Calculated properties

* La4RhAu3 (Pmm2, orthorhombic): r²SCAN electron occupation of the 5d subshell per gold atom 9.5, gold 5d band centre (filled states only, Fermi level at zero) -5.06 eV
* NiRh5Al4 (P4/mmm, tetragonal): r²SCAN electron occupation of the 3d subshell per nickel atom 8.6, nickel 3d band centre (filled states only, Fermi level at zero) -2.28 eV, electron occupation of the 4d subshell per rhodium atom 8.5, rhodium 4d band centre (filled states only, Fermi level at zero) -3.25 eV, electron occupation of the 3p subshell per aluminum atom 2.0, aluminum 3p band centre (filled states only, Fermi level at zero) -4.60 eV
* AuSiTe (Pnma, orthorhombic): r2SCAN+rVV10 electron occupation of the 5p subshell per tellurium atom 4.2, tellurium 5p band centre (filled states only, Fermi level at zero) -2.76 eV
* C16H16Cl4N2O6U (P-1): r2SCAN+rVV10 electron occupation of the 3p subshell per chlorine atom 5.5, occupied Cl 3p band centre relative to the VBM -0.95 eV
* ordered Zr0.25Ti0.75N (Pm-3m, cubic): r²SCAN electron occupation of the 4d subshell per zirconium atom 2.4, zirconium 4d band centre (filled states only, Fermi level at zero) -4.99 eV, electron occupation of the 3d subshell per titanium atom 2.5, titanium 3d band centre (filled states only, Fermi level at zero) -3.71 eV, electron occupation of the 2p subshell per nitrogen atom 4.2, nitrogen 2p band centre (filled states only, Fermi level at zero) -5.37 eV
* C2H4Cl2 (Pnma): r2SCAN+rVV10 electron occupation of the 2p subshell per carbon atom 3.2, electron occupation of the 1s subshell per hydrogen atom 0.7, occupied H 1s band centre relative to the VBM -4.02 eV, electron occupation of the 3p subshell per chlorine atom 5.2, occupied Cl 3p band centre relative to the VBM -1.52 eV
* yttrium oxytelluride (Fddd, orthorhombic): r²SCAN electron occupation of the 4d subshell per yttrium atom 1.4, occupied Y 4d band centre relative to the VBM -3.76 eV, electron occupation of the 2p subshell per oxygen atom 4.9, occupied O 2p band centre relative to the VBM -3.86 eV, electron occupation of the 5s subshell per tellurium atom 1.7, occupied Te 5s band centre relative to the VBM -10.42 eV
* Li3Mn4PaO12 (Im-3): r2SCAN+U electron occupation of the 3d subshell per manganese atom 4.8, occupied Mn 3d band centre relative to the VBM -3.92 eV, electron occupation of the 6d subshell per protactinium atom 1.5, occupied Pa 6d band centre relative to the VBM -3.64 eV, electron occupation of the 5f subshell per protactinium atom 1.4, occupied Pa 5f band centre relative to the VBM -2.22 eV